First-principles data

With r²SCAN+rVV10, we obtain for H2 adsorbed on TiN(111), with a full layer of O in the places of the next N, and H on one O in three, carrying the product of Mo(CO)6 → Mo(CO)5* + CO (simulation cell cross-section 0.93 nm²) (remark: not checked against measurements; the precursor's own reaction is doubtful) an energy change on adsorption of the intact molecule (negative if bound) of -0.11 eV.